First-principles data

MACE-MPA-0 (machine-learned potential) gives Ir8Nb [I4/mmm] a Hill-averaged shear modulus GH of 194.2 GPa, a modulus of elasticity (Hill average) of 497.4 GPa, an elastic stiffness c11 of 651.9 GPa, an elastic stiffness c12 of 213.3 GPa, an elastic stiffness c13 of 272.2 GPa and an elastic stiffness c33 of 581.0 GPa.
MACE-MPA-0 (machine-learned potential) predicts that N2NbTa [P-6m2] has a Hill-averaged shear modulus GH of 174.5 GPa, a modulus of elasticity (Hill average) of 457.5 GPa, an elastic stiffness c11 of 672.0 GPa, an elastic stiffness c12 of 279.0 GPa, an elastic stiffness c13 of 233.7 GPa and an elastic stiffness c33 of 801.3 GPa.
SevenNet-l3i5 (machine-learned potential) gives Pt2SnSr2 [C2/c] a Hill-averaged shear modulus GH of 20.17 GPa, a modulus of elasticity (Hill average) of 54.29 GPa, a Hill-averaged Poisson ratio of 0.346, a polycrystalline longitudinal sound velocity of 3.114 km/s, a speed of sound (shear waves, polycrystal) of 1.512 km/s and an elastic-constant Debye temperature TD of 171.3 K.
PBEsol predicts that ScTaO4 [P21] has a Hill-averaged shear modulus GH of 99.59 GPa, a modulus of elasticity (Hill average) of 256.6 GPa, a Hill-averaged Poisson ratio of 0.288, a polycrystalline longitudinal sound velocity of 6.712 km/s and a speed of sound (shear waves, polycrystal) of 3.663 km/s.
MACE-MPA-0 (machine-learned potential) gives Al2Cr2V3 [R-3m] a Hill-averaged shear modulus GH of 69.98 GPa, a modulus of elasticity (Hill average) of 181.4 GPa, an elastic stiffness c11 of 243.8 GPa, an elastic stiffness c12 of 100.8 GPa, an elastic stiffness c13 of 97.78 GPa and an elastic stiffness c33 of 256.0 GPa.
GFN1-xTB (tight binding) predicts that MgPb7Se8 [C2/m] has a Hill-averaged shear modulus GH of 38.12 GPa, a modulus of elasticity (Hill average) of 99.64 GPa and a Hill-averaged Poisson ratio of 0.307.
r²SCAN+rVV10 gives Br7ClMo2 [Cm] a Hill-averaged shear modulus GH of 11.52 GPa, a modulus of elasticity (Hill average) of 29.25 GPa, a maximum local spin moment of 0.797 Bohr magnetons, a MoBr4–MoCl4 mixing energy (C2/m endmembers as reference) of 0.963 meV per atom and a Hill-averaged Poisson ratio of 0.270.
MACE-MPA-0 (machine-learned potential) gives Co3Ni3Pd [I4mm] a Hill-averaged shear modulus GH of 98.49 GPa, a modulus of elasticity (Hill average) of 254.2 GPa, an elastic stiffness c11 of 347.3 GPa, an elastic stiffness c12 of 95.50 GPa, an elastic stiffness c13 of 163.4 GPa and an elastic stiffness c33 of 283.2 GPa.
SevenNet-l3i5 (machine-learned potential) predicts that Fe4Ni5Pd [Pmmm] has a Hill-averaged shear modulus GH of 65.04 GPa, a modulus of elasticity (Hill average) of 177.4 GPa, a Hill-averaged Poisson ratio of 0.363, a polycrystalline longitudinal sound velocity of 5.846 km/s, a speed of sound (shear waves, polycrystal) of 2.708 km/s and an elastic-constant Debye temperature TD of 400.4 K.
PET-OMat-S (machine-learned potential) predicts that Al3In2P4Sb [Cm] has a Hill-averaged shear modulus GH of 35.69 GPa, a modulus of elasticity (Hill average) of 90.40 GPa, a Hill-averaged Poisson ratio of 0.266, a calculated Vickers hardness (empirical relation) of 5.389 GPa, a polycrystalline longitudinal sound velocity of 5.450 km/s and a speed of sound (shear waves, polycrystal) of 3.076 km/s.
PBEsol gives Ga2GeS [I-42d] a Hill-averaged shear modulus GH of 33.64 GPa, a modulus of elasticity (Hill average) of 85.91 GPa, an elastic stiffness c11 of 92.17 GPa, an elastic stiffness c12 of 52.37 GPa, an elastic stiffness c13 of 47.78 GPa and an elastic stiffness c33 of 97.03 GPa.
PET-OMat-S (machine-learned potential) predicts that Cu2MgSe4Si [I-42m] has a Hill-averaged shear modulus GH of 24.62 GPa, a modulus of elasticity (Hill average) of 65.06 GPa, an elastic stiffness c11 of 84.38 GPa, an elastic stiffness c12 of 52.87 GPa, an elastic stiffness c13 of 49.20 GPa and an elastic stiffness c33 of 77.00 GPa.
PET-MAD-S 1.6 (machine-learned potential) gives Ga5In2P3Sb4 [R3m] a Hill-averaged shear modulus GH of 32.10 GPa, a modulus of elasticity (Hill average) of 81.13 GPa, an elastic stiffness c11 of 105.3 GPa, an elastic stiffness c12 of 36.46 GPa, an elastic stiffness c13 of 28.41 GPa and an elastic stiffness c33 of 117.8 GPa.
MACE-MPA-0 (machine-learned potential) predicts that Ag8BaSrZn2 [P-6m2] has a Hill-averaged shear modulus GH of 18.97 GPa, a modulus of elasticity (Hill average) of 50.56 GPa, an elastic stiffness c11 of 71.02 GPa, an elastic stiffness c12 of 34.68 GPa, an elastic stiffness c13 of 39.61 GPa and an elastic stiffness c33 of 87.79 GPa.
GFN1-xTB (tight binding) gives Al4As3P [Pm-3m] a Hill-averaged shear modulus GH of 37.12 GPa, a modulus of elasticity (Hill average) of 98.09 GPa, a highest Γ-point phonon frequency of the simulation cell of 280.5 cm⁻¹, an AlAs–AlP mixing energy (Fm-3m endmembers as reference) of -31.45 meV per atom, a Hill-averaged Poisson ratio of 0.321 and a polycrystalline longitudinal sound velocity of 5.564 km/s.
SevenNet-0 (machine-learned potential) predicts that Al3GeMnSiY3 [P-6] has a Hill-averaged shear modulus GH of 29.82 GPa, a modulus of elasticity (Hill average) of 78.92 GPa, a highest Γ-point phonon frequency of the simulation cell of 259.0 cm⁻¹, an Y3MnAl3Ge2–Y3MnAl3Si2 mixing energy (P-62m endmembers as reference) of -1.704 meV per atom, a Hill-averaged Poisson ratio of 0.323 and a polycrystalline longitudinal sound velocity of 4.902 km/s.